crystal, space group, system, functional, remark, result, experiment
quartz (silica), "P3₁21, No. 152", "substitutional Al impurity at the Si site, 1 out of 9", PBE, -, net μ_spin per cell 1 μB; largest on-site spin moment 0.166 μB, -
BaSrSi4, P2/m, -, PBEsol, -, unit-cell parameter a 5.141 Å; lattice constant b 4.021 Å; unit-cell parameter c 6.912 Å, -
hafnium titanate (HfTiO₄), "Pc, No. 7", "(010) surface, film thickness 10.0 Å", PBE, -, calculated VBM–CBM gap 3.0 eV, "HfTiO4 (orthorhombic, Pbcn): optical gap 3.42 eV (film, as deposited, indirect allowed transition, XPS Hf:Ti 0.48:0.52, optical absorption)"
gamma-stannous fluoride(001), "P4₁2₁2, No. 92", film thickness 10.3 Å, PBEsol, -, surface formation energy 0.2 J/m², -
lanthanum zirconate (La₂Zr₂O₇), "Fd3̄m, No. 227", "substitutional Hf impurity at the Zr site, 1 out of 8", MACE-MPA-0 (machine-learned potential), -, ΔE_sub -0.7 eV, -
InGa₂As₃(100), "Imm2, No. 44", film thickness 4.1 Å, PBE, -, conduction band minimum below the vacuum level 3.7 eV, -
Pt₂Pd₃(100), "C2/m, No. 12", film thickness 4.0 Å, WC, doubtful: it includes the strain energy of another functional's geometry, surface formation energy 2.1 J/m², -
tungsten mononitride (WN), "P6₃mc, No. 186", "substitutional Ta impurity at the W site, 1 out of 18", SevenNet-0 (machine-learned potential), -, ΔE_sub -1.6 eV, -
HgCd₂S₂Se(112̄0), "P3m1, No. 156", film thickness 4.3 Å, PBE, -, nearest-neighbor distance averaged over all atoms 2.513 Å; extent of the slab's atomic coordinates along the surface normal 2.829 Å; shortest interatomic distance d_min 2.484 Å, -
cubic potassium antimonide(110), -, film thickness 8.9 Å, PBEsol, -, surface formation energy 0.3 J/m², -
GaNbC2, P63mc, "neutral Nb interstitial, 32-atom cell", PBE, -, maximum host-atom displacement 0.316 Å, -
manganese (Mn), "Fm3̄m, No. 225", "(110) surface, film thickness 13.5 Å", MEAM (force field), -, surface formation energy 1.5 J/m², -
Au₄NI(100), "I4̄m2, No. 119", film thickness 7.2 Å, PBEsol, -, ionization energy 4.4 eV, -
SnCdSSe, "R3m, No. 160", "2D sheet, 2L", rVV10, -, calculated lowest direct band-gap energy E_dir 0.803 eV, -
Al₄As₂PSb, "Cm, No. 8", -, PET-OMat-S (machine-learned potential), -, ΔH_f -0.4 eV per atom, -
tin dioxide (SnO₂), "P3₂21, No. 154", -, LDA, -, electron effective mass m* 0.25 m₀, SnO2 (P42/mnm): electron mass 0.3 m_e (density-of-states)
AuTlI₄, "P2₁/c, No. 14", "2D sheet, thickness 1 layer", HSE06@PBE, -, ionization energy 6.4 eV, -
SnSiC₂(112̄0), "R3m, No. 160", film thickness 6.7 Å, PET-OMat-S (machine-learned potential), -, surface formation energy 1.8 J/m², -
zirconia (ZrO₂), "P4₂/nmc, No. 137", "substitutional Nb impurity at the Zr site, 1 out of 8", PBE, -, ΔE_sub 3.3 eV, -
Ga₅PAs₄, "R3m, No. 160", -, PBE, -, unit-cell parameter a 4.030 Å; unit-cell parameter c 49.34 Å; density ρ 4.876 g/cm3; nearest-neighbor distance averaged over all atoms 2.454 Å; shortest interatomic distance d_min 2.389 Å, -
InGaNAs, "R3m, No. 160", -, LDA, -, unit-cell parameter a 3.589 Å; unit-cell parameter c 19.58 Å; density ρ 6.237 g/cm3; nearest-neighbor distance averaged over all atoms 2.217 Å; shortest interatomic distance d_min 2.122 Å, -
YScInN₃, "I4mm, No. 107", "substitutional Si impurity at the N site (next to 4 In, 1 Sc and 1 Y), 1 out of 15", SevenNet-0 (machine-learned potential), -, ΔE_sub 3.3 eV, -
HfSnO₄(100), "Cmmm, No. 65", film thickness 13.5 Å, r2SCAN, -, nearest-neighbor distance averaged over all atoms 2.020 Å; extent of the slab's atomic coordinates along the surface normal 12.91 Å; shortest interatomic distance d_min 1.953 Å, -
ThIrCd, P-62m, -, PBEsol, -, DOS within ~0.4 eV of E_F 0.705 states/eV per atom, -